Formula, Symmetry, expt., Method, Result
Na2AgPaTe4, P2/m, -, r²SCAN+rVV10, electron DOS effective mass 10 mₑ; electron effective density of states (Nc) at 300 K 8.3e+20 per cm³; spacing of the two lowest CBs 0.05 eV; mh* 0.69 mₑ; density of states effective mass of holes 2.2 mₑ; hole effective density of states (Nv) at 300 K 8e+19 per cm³
Na2S5, Pnma, -, DFT (r2SCAN), electron DOS effective mass 3.4 mₑ; electron effective density of states (Nc) at 300 K 1.6e+20 per cm³; spacing of the two lowest CBs 0.00 eV; mh* 2.0 mₑ; density of states effective mass of holes 3.3 mₑ; hole effective density of states (Nv) at 300 K 1.5e+20 per cm³
CrF₅MgS, #1, -, r²SCAN+U, electron DOS effective mass 25 mₑ; electron effective density of states (Nc) at 300 K 3.1e+21 per cm³; energy offset of the next same-spin conduction band 0.28 eV; density of states effective mass of holes 25 mₑ; hole effective density of states (Nv) at 300 K 3.1e+21 per cm³; ΔE to next VB (same spin) 0.08 eV
F₆KSe, #166, -, DFT (r2SCAN), electron DOS effective mass 4.5 mₑ; electron effective density of states (Nc) at 300 K 2.4e+20 per cm³; energy offset of the next same-spin conduction band 0.07 eV; mh* 35 mₑ; density of states effective mass of holes 17 mₑ; hole effective density of states (Nv) at 300 K 1.7e+21 per cm³
ordered Ba₀.₅Ca₀.₅Te, #141, -, r²SCAN+rVV10, electron DOS effective mass 0.71 mₑ; electron effective density of states (Nc) at 300 K 1.5e+19 per cm³; spacing of the two lowest CBs 0.00 eV; mh* 0.60 mₑ; density of states effective mass of holes 1.1 mₑ; hole effective density of states (Nv) at 300 K 2.8e+19 per cm³
K4PH, C2/c, -, r²SCAN+rVV10, electron DOS effective mass 1.3 mₑ; electron effective density of states (Nc) at 300 K 3.9e+19 per cm³; spacing of the two lowest CBs 0.54 eV; mh* 4.0 mₑ; density of states effective mass of holes 8.2 mₑ; hole effective density of states (Nv) at 300 K 5.9e+20 per cm³
Hf2ON2, P1, -, DFT (r2SCAN), electron DOS effective mass 1.8 mₑ; electron effective density of states (Nc) at 300 K 6.2e+19 per cm³; spacing of the two lowest CBs 0.09 eV; mh* 1.5 mₑ; density of states effective mass of holes 2.6 mₑ; hole effective density of states (Nv) at 300 K 1e+20 per cm³
Zr3Pd4Bi4, I-42m, -, DFT (r2SCAN), electron DOS effective mass 0.35 mₑ; electron effective density of states (Nc) at 300 K 5.2e+18 per cm³; spacing of the two lowest CBs 0.16 eV; mh* 0.62 mₑ; density of states effective mass of holes 1.8 mₑ; hole effective density of states (Nv) at 300 K 5.9e+19 per cm³
CuHfInS₂Se, #63, -, DFT (r2SCAN), electron DOS effective mass 1.3 mₑ; electron effective density of states (Nc) at 300 K 3.5e+19 per cm³; spacing of the two lowest CBs 0.05 eV; mh* 0.71 mₑ; density of states effective mass of holes 1.4 mₑ; hole effective density of states (Nv) at 300 K 4.3e+19 per cm³
C₁₅H₁₁I₂MnN₃, #15, -, r²SCAN+rVV10, electron DOS effective mass 7.6 mₑ; electron effective density of states (Nc) at 300 K 5.3e+20 per cm³; energy offset of the next same-spin conduction band 0.14 eV; density of states effective mass of holes 21 mₑ; hole effective density of states (Nv) at 300 K 2.4e+21 per cm³; ΔE to next VB (same spin) 0.63 eV
K2HgCl2F2, Pbam, -, DFT (r2SCAN), electron DOS effective mass 0.62 mₑ; electron effective density of states (Nc) at 300 K 1.2e+19 per cm³; spacing of the two lowest CBs 0.31 eV; mh* 1.8 mₑ; density of states effective mass of holes 5.2 mₑ; hole effective density of states (Nv) at 300 K 3e+20 per cm³
C₁₄H₁₁CdClN₄S, #2, -, r²SCAN+rVV10, electron DOS effective mass 7.4 mₑ; electron effective density of states (Nc) at 300 K 5.1e+20 per cm³; spacing of the two lowest CBs 0.01 eV; mh* 6.7 mₑ; density of states effective mass of holes 5.0 mₑ; hole effective density of states (Nv) at 300 K 2.8e+20 per cm³
CuGe₄Rb₃, #59, -, DFT (r2SCAN), electron DOS effective mass 0.92 mₑ; electron effective density of states (Nc) at 300 K 2.2e+19 per cm³; spacing of the two lowest CBs 0.00 eV; mh* 0.54 mₑ; density of states effective mass of holes 3.3 mₑ; hole effective density of states (Nv) at 300 K 1.5e+20 per cm³
double perovskite Ba₂DyNbO₆, -, -, DFT (r2SCAN), electron DOS effective mass 5.1 mₑ; electron effective density of states (Nc) at 300 K 2.9e+20 per cm³; spacing of the two lowest CBs 0.00 eV; mh* 2.2 mₑ; density of states effective mass of holes 7.3 mₑ; hole effective density of states (Nv) at 300 K 4.9e+20 per cm³
Zn3As2, P42/nmc, Zn3As2 (tetragonal): hole mass 0.65 m_e, DFT (r2SCAN), electron DOS effective mass 0.14 mₑ; electron effective density of states (Nc) at 300 K 1.3e+18 per cm³; spacing of the two lowest CBs 0.29 eV; mh* 0.39 mₑ; density of states effective mass of holes 1.3 mₑ; hole effective density of states (Nv) at 300 K 3.8e+19 per cm³
LiO₆RuSc₂, #14, -, DFT (r2SCAN), electron DOS effective mass 7.6 mₑ; electron effective density of states (Nc) at 300 K 5.3e+20 per cm³; energy offset of the next same-spin conduction band 0.05 eV; mh* 3.5 mₑ; density of states effective mass of holes 4.2 mₑ; hole effective density of states (Nv) at 300 K 2.2e+20 per cm³
AgCl₅K₂Sr, #36, -, r²SCAN+rVV10, electron DOS effective mass 0.47 mₑ; electron effective density of states (Nc) at 300 K 8e+18 per cm³; spacing of the two lowest CBs 0.79 eV; mh* 2.6 mₑ; density of states effective mass of holes 3.6 mₑ; hole effective density of states (Nv) at 300 K 1.7e+20 per cm³
DyPmRb₂Se₄, #10, -, r²SCAN+rVV10, electron DOS effective mass 1.1 mₑ; electron effective density of states (Nc) at 300 K 2.8e+19 per cm³; spacing of the two lowest CBs 0.02 eV; mh* 0.72 mₑ; density of states effective mass of holes 1.4 mₑ; hole effective density of states (Nv) at 300 K 4.2e+19 per cm³
Br₂FN₃Sr₆, #164, -, DFT (r2SCAN), electron DOS effective mass 0.42 mₑ; electron effective density of states (Nc) at 300 K 6.9e+18 per cm³; spacing of the two lowest CBs 0.58 eV; mh* 15 mₑ; density of states effective mass of holes 23 mₑ; hole effective density of states (Nv) at 300 K 2.8e+21 per cm³
Bi4GeTe6S, P-3m1, -, r²SCAN+rVV10, electron DOS effective mass 0.54 mₑ; electron effective density of states (Nc) at 300 K 9.9e+18 per cm³; spacing of the two lowest CBs 0.34 eV; mh* 0.32 mₑ; density of states effective mass of holes 0.31 mₑ; hole effective density of states (Nv) at 300 K 4.4e+18 per cm³
O₁₂S₃Sb₂, #14, -, DFT (r2SCAN), electron DOS effective mass 2.8 mₑ; electron effective density of states (Nc) at 300 K 1.2e+20 per cm³; spacing of the two lowest CBs 0.00 eV; mh* 3.6 mₑ; density of states effective mass of holes 6.9 mₑ; hole effective density of states (Nv) at 300 K 4.5e+20 per cm³
CdO₆P₂, #15, -, DFT (r2SCAN), electron DOS effective mass 0.51 mₑ; electron effective density of states (Nc) at 300 K 9.1e+18 per cm³; spacing of the two lowest CBs 1.50 eV; mh* 3.3 mₑ; density of states effective mass of holes 3.5 mₑ; hole effective density of states (Nv) at 300 K 1.7e+20 per cm³
AcLaNa₂Te₄, #10, -, r²SCAN+rVV10, electron DOS effective mass 0.82 mₑ; electron effective density of states (Nc) at 300 K 1.9e+19 per cm³; spacing of the two lowest CBs 0.04 eV; mh* 1.0 mₑ; density of states effective mass of holes 2.6 mₑ; hole effective density of states (Nv) at 300 K 1e+20 per cm³
C₆H₇ClINO₄, #2, -, r²SCAN+rVV10, electron DOS effective mass 3.9 mₑ; electron effective density of states (Nc) at 300 K 1.9e+20 per cm³; spacing of the two lowest CBs 0.05 eV; mh* 5.7 mₑ; density of states effective mass of holes 9.0 mₑ; hole effective density of states (Nv) at 300 K 6.8e+20 per cm³